Simulation summary

Within r2SCAN+U, strontium molybdenum trioxide in P-1 is found to have a volume of 12.8 Å³/atom.